First-principles data

1. TiN(100) after 1.4 per nm² N-to-3 F replacements on the bare surface, recoil ejection of TiF from the surface, kick along the outward normal to the group TiF as a whole, which has 4 Ti-N and 1 Ti-F bonds to the surface and whose Ti lies 1.79 Å below the highest atom, 0.71 nm² cell at 0 K, one trajectory after a recoil of 8.397 eV: r2SCAN molecular dynamics sum of the sphere-projected local magnetic moments on the TiF at 120.68 fs 1.92 μ_B, sum of the sphere-projected local magnetic moments on the TiF at 151.56 fs 1.96 μ_B